Computed values

bixbyite Y<sub>2</sub>O<sub>3</sub>, V<sub>Y</sub>-mediated Ca<sub>Y</sub> diffusion, path: the lowest for long-range travel, charge -4
functional: DFT (r2SCAN)
remark: the pair may not be bound; a rival form or path lies close; not checked against measurements
migration volume ΔV<sub>m</sub> = ∂E<sub>m</sub>/∂P: -1.4 Å³
dE_m/dε for in-plane biaxial strain, (001) plane (ε > 0 in tension, min. over orientations): -51 meV/%
dE_m/dε for in-plane biaxial strain, (001) plane (ε > 0 in tension, max. over orientations): 109 meV/%
smallest signed change in migration barrier per unit tensile strain over all orientations, uniaxial stress along [110]: -60 meV/%
max. dE_m/dε over orientations (uniaxial stress ∥ [110], tensile ε > 0): 98 meV/%

wurtzite BeO, Hf interstitial migration, path: the lowest for long-range travel within one plane, charge +4
functional: DFT-PBEsol
remark: a rival form or path lies close; not checked against measurements
migration volume ΔV<sub>m</sub> = ∂E<sub>m</sub>/∂P: 1.3 Å³
dE_m/dε for in-plane biaxial strain, (001) plane (ε > 0 in tension): 186 meV/%
smallest signed change in migration barrier per unit tensile strain over all orientations, uniaxial stress along [100]: -15 meV/%
max. dE_m/dε over orientations (uniaxial stress ∥ [100], tensile ε > 0): 127 meV/%

θ-TaN in P-6m2, hexagonal, V<sub>Ta</sub>-mediated Au<sub>Ta</sub> diffusion, path: the lowest for long-range travel within one plane
functional: DFT (r2SCAN)
remark: a rival form or path lies close; not checked against measurements
migration volume ΔV<sub>m</sub> = ∂E<sub>m</sub>/∂P: 1.3 Å³
dE_m/dε for in-plane biaxial strain, (001) plane (ε > 0 in tension): -102 meV/%
smallest signed change in migration barrier per unit tensile strain over all orientations, uniaxial stress along [100]: -103 meV/%
max. dE_m/dε over orientations (uniaxial stress ∥ [100], tensile ε > 0): 78 meV/%

BN in F-43m, S migration by the interstitial mechanism, path: the lowest for long-range travel, charge +2
functional: DFT (r2SCAN)
remark: a change of spin could lower the barrier; a rival form or path lies close; not checked against measurements
migration volume ΔV<sub>m</sub> = ∂E<sub>m</sub>/∂P: -0.6 Å³
dE_m/dε for in-plane biaxial strain, (001) plane (ε > 0 in tension, min. over orientations): -186 meV/%
dE_m/dε for in-plane biaxial strain, (001) plane (ε > 0 in tension, max. over orientations): 143 meV/%
smallest signed change in migration barrier per unit tensile strain over all orientations, uniaxial stress along [110]: -105 meV/%
max. dE_m/dε over orientations (uniaxial stress ∥ [110], tensile ε > 0): 85 meV/%

hcp Co in P6<sub>3</sub>/mmc, hexagonal, V<sub>Co</sub>-mediated Re<sub>Co</sub> diffusion, path: the lowest for long-range travel
functional: RPBE
remark: a rival form or path lies close; this method missed its lab check
migration volume ΔV<sub>m</sub> = ∂E<sub>m</sub>/∂P: 2.3 Å³
dE_m/dε for in-plane biaxial strain, (001) plane (ε > 0 in tension): -31 meV/%
smallest signed change in migration barrier per unit tensile strain over all orientations, uniaxial stress along [100]: -37 meV/%
max. dE_m/dε over orientations (uniaxial stress ∥ [100], tensile ε > 0): 47 meV/%

Ag, vacancy-mediated vanadium diffusion on the Ag sublattice, path: the lowest for long-range travel
functional: RPBE
remark: a rival form or path lies close; the same calculation in PBEsol missed its lab check
migration volume ΔV<sub>m</sub> = ∂E<sub>m</sub>/∂P: 2.5 Å³
dE_m/dε for in-plane biaxial strain, (111) plane (ε > 0 in tension, min. over orientations): -22 meV/%
dE_m/dε for in-plane biaxial strain, (111) plane (ε > 0 in tension, max. over orientations): -5 meV/%
smallest signed change in migration barrier per unit tensile strain over all orientations, uniaxial stress along [100]: -49 meV/%
max. dE_m/dε over orientations (uniaxial stress ∥ [100], tensile ε > 0): 22 meV/%

Cu<sub>2</sub>O in Pn-3m, cubic, S interstitial migration, path: the lowest for long-range travel, charge 0
functional: DFT (r2SCAN)
remark: a rival form or path lies close; an unconfirmed saddle; depends on the cell's size; not checked against measurements
migration volume ΔV<sub>m</sub> = ∂E<sub>m</sub>/∂P: -12.3 Å³

rutile GeO<sub>2</sub> in P4<sub>2</sub>/mnm, tetragonal, Mo interstitial migration, path: the lowest for long-range travel along one line, charge +2
functional: hybrid DFT (HSE06)
remark: a rival form or path lies close; not checked against measurements
migration volume ΔV<sub>m</sub> = ∂E<sub>m</sub>/∂P: -4.0 Å³

cubic ZnS, B interstitial migration, path: the lowest for long-range travel, charge +3
functional: DFT (r2SCAN)
remark: a rival form or path lies close; not checked against measurements
migration volume ΔV<sub>m</sub> = ∂E<sub>m</sub>/∂P: -7.6 Å³
dE_m/dε for in-plane biaxial strain, (001) plane (ε > 0 in tension, min. over orientations): 26 meV/%
dE_m/dε for in-plane biaxial strain, (001) plane (ε > 0 in tension, max. over orientations): 32 meV/%
smallest signed change in migration barrier per unit tensile strain over all orientations, uniaxial stress along [110]: -20 meV/%
max. dE_m/dε over orientations (uniaxial stress ∥ [110], tensile ε > 0): 46 meV/%

Pt, V<sub>Pt</sub>-mediated Mo<sub>Pt</sub> diffusion, path: the lowest for long-range travel
functional: DFT-PBEsol
remark: an unconfirmed saddle; this method missed its lab check
migration volume ΔV<sub>m</sub> = ∂E<sub>m</sub>/∂P: 3.4 Å³
dE_m/dε for in-plane biaxial strain, (111) plane (ε > 0 in tension, min. over orientations): -68 meV/%
dE_m/dε for in-plane biaxial strain, (111) plane (ε > 0 in tension, max. over orientations): -28 meV/%
smallest signed change in migration barrier per unit tensile strain over all orientations, uniaxial stress along [100]: -111 meV/%
max. dE_m/dε over orientations (uniaxial stress ∥ [100], tensile ε > 0): 40 meV/%

Ta in Im-3m, cubic, V<sub>Ta</sub>-mediated Ge<sub>Ta</sub> diffusion, path: the lowest for long-range travel
functional: RPBE
remark: the same calculation in PBEsol missed its lab check
migration volume ΔV<sub>m</sub> = ∂E<sub>m</sub>/∂P: 0.6 Å³
dE_m/dε for in-plane biaxial strain, (110) plane (ε > 0 in tension, min. over orientations): -46 meV/%
dE_m/dε for in-plane biaxial strain, (110) plane (ε > 0 in tension, max. over orientations): 42 meV/%
smallest signed change in migration barrier per unit tensile strain over all orientations, uniaxial stress along [100]: -6 meV/%
max. dE_m/dε over orientations (uniaxial stress ∥ [100], tensile ε > 0): 6 meV/%

zinc-blende GaP in F-43m, Ag migration by the interstitial mechanism, path: the lowest for long-range travel, charge +1
functional: hybrid DFT (HSE06)
remark: a rival form or path lies close; not checked against measurements
migration volume ΔV<sub>m</sub> = ∂E<sub>m</sub>/∂P: 3.1 Å³
dE_m/dε for in-plane biaxial strain, (001) plane (ε > 0 in tension): -19 meV/%
smallest signed change in migration barrier per unit tensile strain over all orientations, uniaxial stress along [110]: -27 meV/%
max. dE_m/dε over orientations (uniaxial stress ∥ [110], tensile ε > 0): 8 meV/%